## skutterudite LaOs4Sb12, r2SCAN structure
PBEsol + Boltzmann transport with a constant mean free path results
remark: the same calculation in r2SCAN missed its lab check
normal Hall coefficient at 295 K (low field, negative for n-type conduction): 19.4 ×10⁻¹⁰ m³/C

## Au1 Ge1 Sc1 [#186], r2SCAN structure
r2SCAN+SOC + Boltzmann transport with a constant mean free path results
remark: the same calculation in r2SCAN missed its lab check; its Fermi surface is small, so slight doping could change this greatly; a component's sign depends on the scattering that is assumed
ordinary Hall coefficient for B ∥ a and ω_cτ ≪ 1 at 295 K (R_H < 0 for electrons): -27.6 ×10⁻¹⁰ m³/C
ordinary part of the weak-field Hall coefficient at 295 K for H//c (R_H < 0 if electron-like): 164 ×10⁻¹⁰ m³/C
orientationally averaged weak-field ordinary Hall coefficient at 295 K: 36.2 ×10⁻¹⁰ m³/C

## Ge1 Hf1 Ru1 [#189], r2SCAN structure
r2SCAN+SOC + Boltzmann transport with a constant mean free path results
remark: the same calculation in r2SCAN missed its lab check; a component's sign depends on the scattering that is assumed; so anisotropic that a polycrystal's value can lie far from the mean
ordinary Hall coefficient for B ∥ a and ω_cτ ≪ 1 at 295 K (R_H < 0 for electrons): -2.47 ×10⁻¹⁰ m³/C
ordinary part of the weak-field Hall coefficient at 295 K for H//c (R_H < 0 if electron-like): -21.2 ×10⁻¹⁰ m³/C
orientationally averaged weak-field ordinary Hall coefficient at 295 K: -8.72 ×10⁻¹⁰ m³/C

## As2 Mo1 [#12], r2SCAN structure, axes b < c < a
r2SCAN+SOC + Boltzmann transport with a constant relaxation time results
remark: the same calculation in r2SCAN missed its lab check on Hall coefficients for a constant mean free path; a component's sign depends on the scattering that is assumed; so anisotropic that a polycrystal's value can lie far from the mean
orientationally averaged weak-field ordinary Hall coefficient at 295 K: -0.294 ×10⁻¹⁰ m³/C

## Co1 Nb4 Si1 [#124], r2SCAN structure
PBEsol + Boltzmann transport with a constant relaxation time results
remark: the same calculation in r2SCAN missed its lab check on Hall coefficients for a constant mean free path; a component's sign depends on the scattering that is assumed
ordinary Hall coefficient for B ∥ a and ω_cτ ≪ 1 at 295 K (R_H < 0 for electrons): 2.55 ×10⁻¹⁰ m³/C
ordinary part of the weak-field Hall coefficient at 295 K for H//c (R_H < 0 if electron-like): -0.187 ×10⁻¹⁰ m³/C
orientationally averaged weak-field ordinary Hall coefficient at 295 K: 1.64 ×10⁻¹⁰ m³/C

## La3Pd4Zn4 [Immm], r2SCAN structure, axes a < b < c
LAK + Boltzmann transport with a constant mean free path results
remark: the same calculation in r2SCAN missed its lab check
ordinary Hall coefficient for B ∥ a and ω_cτ ≪ 1 at 295 K (R_H < 0 for electrons): -3.93 ×10⁻¹⁰ m³/C
low-field ordinary Hall constant at 295 K for a field applied along the b direction (positive if hole-like): 0.007 ×10⁻¹⁰ m³/C
ordinary part of the weak-field Hall coefficient at 295 K for H//c (R_H < 0 if electron-like): -1.69 ×10⁻¹⁰ m³/C
orientationally averaged weak-field ordinary Hall coefficient at 295 K: -1.87 ×10⁻¹⁰ m³/C

## C40 VSi2, r2SCAN structure
HSE06 + Boltzmann transport with a constant relaxation time results
remark: the same calculation in r2SCAN missed its lab check on Hall coefficients for a constant mean free path
ordinary Hall coefficient for B ∥ a and ω_cτ ≪ 1 at 295 K (R_H < 0 for electrons): -3.35 ×10⁻¹⁰ m³/C
ordinary part of the weak-field Hall coefficient at 295 K for H//c (R_H < 0 if electron-like): 0.885 ×10⁻¹⁰ m³/C
orientationally averaged weak-field ordinary Hall coefficient at 295 K: -1.94 ×10⁻¹⁰ m³/C

## L12 Ni3Ge [#221]
RPBE + Boltzmann transport with electron-phonon scattering results
remark: the same calculation in r2SCAN missed its lab check on Hall coefficients for a constant mean free path
normal Hall coefficient at 295 K (low field, negative for n-type conduction): -17.7 ×10⁻¹⁰ m³/C
μ_Hall (T = 295 K, e-ph scattering only): 43 cm2/V·s

## NbS3-HP [#11], r2SCAN structure, axes b < a < c
HSE06 + Boltzmann transport with a constant mean free path results
remark: the same calculation in r2SCAN missed its lab check; without dispersion, so weakly bound layers or chains may lie too far apart; a component's sign depends on the scattering that is assumed; so anisotropic that a polycrystal's value can lie far from the mean; numerically unsure, as it hardly conducts in one direction
orientationally averaged weak-field ordinary Hall coefficient at 295 K: -39.2 ×10⁻¹⁰ m³/C

## anti-NiAs-type NbN, r2SCAN structure
LAK + Boltzmann transport with a constant relaxation time results
remark: the same calculation in r2SCAN missed its lab check on Hall coefficients for a constant mean free path; a component's sign depends on the scattering that is assumed
ordinary Hall coefficient for B ∥ a and ω_cτ ≪ 1 at 295 K (R_H < 0 for electrons): 3.54 ×10⁻¹⁰ m³/C
ordinary part of the weak-field Hall coefficient at 295 K for H//c (R_H < 0 if electron-like): 2.48 ×10⁻¹⁰ m³/C
orientationally averaged weak-field ordinary Hall coefficient at 295 K: 3.19 ×10⁻¹⁰ m³/C

## B6 Os8 Y3 [#69], r2SCAN structure, axes a < b < c
r2SCAN+SOC + Boltzmann transport with a constant mean free path results
remark: the same calculation in r2SCAN missed its lab check
ordinary Hall coefficient for B ∥ a and ω_cτ ≪ 1 at 295 K (R_H < 0 for electrons): 4.41 ×10⁻¹⁰ m³/C
low-field ordinary Hall constant at 295 K for a field applied along the b direction (positive if hole-like): 4.88 ×10⁻¹⁰ m³/C
ordinary part of the weak-field Hall coefficient at 295 K for H//c (R_H < 0 if electron-like): -3.78 ×10⁻¹⁰ m³/C
orientationally averaged weak-field ordinary Hall coefficient at 295 K: 1.83 ×10⁻¹⁰ m³/C

## bcc W, r2SCAN structure
LAK + Boltzmann transport with a constant mean free path results
remark: the same calculation in r2SCAN missed its lab check; the mean Hall coefficient's sign depends on the scattering that is assumed
normal Hall coefficient at 295 K (low field, negative for n-type conduction): -1.23 ×10⁻¹⁰ m³/C